Computed values

DFT (r2SCAN) predicts that VPd2Au2 in I4/mmm has a V 3d PDOS at EF (states/eV/V atom) of 1.62, a Pd 4d PDOS at EF (states/eV/Pd atom) of 0.46 and an Au 5d PDOS at EF (states/eV/Au atom) of 0.12. DFT (r2SCAN) gives VFe4 in P42/m a V 3d PDOS at EF (states/eV/V atom) of 0.36 and a Fe 3d PDOS at EF (states/eV/Fe atom) of 0.28. DFT (r2SCAN) predicts that GaCr₃N₂ in Cmcm has a Ga 4s PDOS at EF (states/eV/Ga atom) of 0.023, a Ga 4p PDOS at EF (states/eV/Ga atom) of 0.16, a Cr 3d PDOS at EF (states/eV/Cr atom) of 0.54 and a N 2p PDOS at EF (states/eV/N atom) of 0.059. DFT (r2SCAN) predicts that BaAg₂AuZn in Imm2 has a Ba 5d PDOS at EF (states/eV/Ba atom) of 0.82, an Ag 4d PDOS at EF (states/eV/Ag atom) of 0.036, an Au 5d PDOS at EF (states/eV/Au atom) of 0.060 and a Zn 3d PDOS at EF (states/eV/Zn atom) of 0.005. r2SCAN+rVV10 predicts that CsAg₃Cl₆ in P1 has an Ag 4d PDOS at EF (states/eV/Ag atom) of 0.11 and a Cl 3p PDOS at EF (states/eV/Cl atom) of 0.091. DFT (r2SCAN) gives LaMgCuGe2 in I-4m2 a La 5d PDOS at EF (states/eV/La atom) of 0.89, a La 4f PDOS at EF (states/eV/La atom) of 0.15, a Cu 3d PDOS at EF (states/eV/Cu atom) of 0.15, a Ge 4s PDOS at EF (states/eV/Ge atom) of 0.075 and a Ge 4p PDOS at EF (states/eV/Ge atom) of 0.34. DFT (r2SCAN) gives MgMnNiRh in F-43m a Mn 3d PDOS at EF (states/eV/Mn atom) of 0.35, a Ni 3d PDOS at EF (states/eV/Ni atom) of 0.25 and a Rh 4d PDOS at EF (states/eV/Rh atom) of 0.31. DFT (r2SCAN) predicts that SrAgGa₂ in Cmcm has a Sr 4d PDOS at EF (states/eV/Sr atom) of 0.35, an Ag 4d PDOS at EF (states/eV/Ag atom) of 0.049, a Ga 4s PDOS at EF (states/eV/Ga atom) of 0.044 and a Ga 4p PDOS at EF (states/eV/Ga atom) of 0.39. DFT (r2SCAN) predicts that Ag3Au2Zn2 in Immm has an Ag 4d PDOS at EF (states/eV/Ag atom) of 0.042, an Au 5d PDOS at EF (states/eV/Au atom) of 0.092 and a Zn 3d PDOS at EF (states/eV/Zn atom) of 0.005. r2SCAN+rVV10 predicts that Ba₆PSe₂I₃ in C2/m has a Ba 5d PDOS at EF (states/eV/Ba atom) of 0.72, a P 3p PDOS at EF (states/eV/P atom) of 0.042, a Se 4p PDOS at EF (states/eV/Se atom) of 0.029 and an I 5p PDOS at EF (states/eV/I atom) of 0.032. DFT (r2SCAN) predicts that Ca₃Ni₂Ga₉ in Immm has a Ca 3d PDOS at EF (states/eV/Ca atom) of 0.30, a Ni 3d PDOS at EF (states/eV/Ni atom) of 0.57, a Ga 4s PDOS at EF (states/eV/Ga atom) of 0.029 and a Ga 4p PDOS at EF (states/eV/Ga atom) of 0.26. DFT (r2SCAN) predicts that Fe₂Co₂Ni₅ in C2/m has a Fe 3d PDOS at EF (states/eV/Fe atom) of 0.52, a Co 3d PDOS at EF (states/eV/Co atom) of 0.92 and a Ni 3d PDOS at EF (states/eV/Ni atom) of 0.62.